Simulation summary

Calculations on β-Fe2PO5 ((001)-plane biaxial strain: +2%) with DFT-PBEsol yield a strain normal to the (001) plane of -2.308 %.
Calculations on MnCoNi2 [Pmmm] with CHGNet 0.3.0 (machine-learned potential) yield a volume of 11.1 Å³/atom.
With DFT-PBEsol, we obtain for Sn2GeS3 [P-3m1] a density of 5.093 g/cm³, a mean distance to the nearest neighbour of 2.783 Å, a lattice constant a of 3.963 Å, a lattice constant c of 9.740 Å and a mean distance from the S site to its 6 nearest neighbours of 2.807 Å.
With GFN1-xTB (tight binding), we obtain for C [Fd-3m] (+3% biaxial strain in the (110) plane) a lowest optical phonon at the zone centre (negative if imaginary) of 1217 cm⁻¹.
With DFT-PBEsol, we obtain for ZrTiO4 [I-4m2] (-2.4% uniaxial strain along [110]) a mean transverse strain of 1.015 %.
With PET-MAD-S 1.6 (machine-learned potential), we obtain for GaAlNAs [P3m1] a volume of 16.1 Å³/atom.
With RPBE, we obtain for β-NiZn [Pm-3m] a density of states within about 0.2 eV of the Fermi level of 0.611 states/eV per atom and a mean Fermi velocity of 4.626 10⁵ m/s.
With HSE06+D3(BJ), we obtain for CaCl2 [Fm-3m] ((001)-plane biaxial strain: +2%) a calculated band gap of 6.17 eV. Experimentally, unstrained CaCl2 (Pnnm) has a band gap of 10.5 eV (single crystal, XPS and quantum yield).